Be2Ge2AsP3 in C2, no. 5, temperature: 300, carriers: holes, doping: 19 by DFT-r2SCAN → second-best-axis μp at room temperature computed with AMSET 540 cm² V⁻¹ s⁻¹, relative contribution of polar optical phonons to hole scattering in the pure crystal at room temperature 85 %, inverse hole lifetime due to polar phonons in the impurity-free crystal at room temperature 7.0 per ps, μp from AMSET at room temperature and 10¹⁹ holes/cm³ 137 cm² V⁻¹ s⁻¹, p-type conductivity at p = 10¹⁹ cm⁻³ and 300 K (AMSET) 220 S/cm, doping-optimised p-type AMSET power factor along the most favourable axis at room temperature 27.2 μW/(cm K²)
Zn4OSe3 in P-43m, no. 215, temperature: 300, carriers: holes, doping: 19 by DFT-r2SCAN → second-best-axis μp at room temperature computed with AMSET 24 cm² V⁻¹ s⁻¹, relative contribution of polar optical phonons to hole scattering in the pure crystal at room temperature 89 %, inverse hole lifetime due to polar phonons in the impurity-free crystal at room temperature 76.3 per ps, μp from AMSET at room temperature and 10¹⁹ holes/cm³ 21 cm² V⁻¹ s⁻¹, p-type conductivity at p = 10¹⁹ cm⁻³ and 300 K (AMSET) 34 S/cm, doping-optimised p-type AMSET power factor along the most favourable axis at room temperature 28.2 μW/(cm K²)
TiNb3O6 in R-3, temperature: 300, carriers: holes, doping: 19 by DFT-r2SCAN → second-best-axis μp at room temperature computed with AMSET 16 cm² V⁻¹ s⁻¹, relative contribution of polar optical phonons to hole scattering in the pure crystal at room temperature 86 %, inverse hole lifetime due to polar phonons in the impurity-free crystal at room temperature 38.7 per ps, μp from AMSET at room temperature and 10¹⁹ holes/cm³ 10 cm² V⁻¹ s⁻¹, p-type conductivity at p = 10¹⁹ cm⁻³ and 300 K (AMSET) 16 S/cm, doping-optimised p-type AMSET power factor along the most favourable axis at room temperature 23.9 μW/(cm K²)
ScAlCO in P63mc, no. 186, temperature: 300, carriers: holes, doping: 19 by DFT-r2SCAN → second-best-axis μp at room temperature computed with AMSET 121 cm² V⁻¹ s⁻¹, relative contribution of polar optical phonons to hole scattering in the pure crystal at room temperature 82 %, inverse hole lifetime due to polar phonons in the impurity-free crystal at room temperature 18.2 per ps, μp from AMSET at room temperature and 10¹⁹ holes/cm³ 69 cm² V⁻¹ s⁻¹, p-type conductivity at p = 10¹⁹ cm⁻³ and 300 K (AMSET) 110 S/cm, doping-optimised p-type AMSET power factor along the most favourable axis at room temperature 37.3 μW/(cm K²)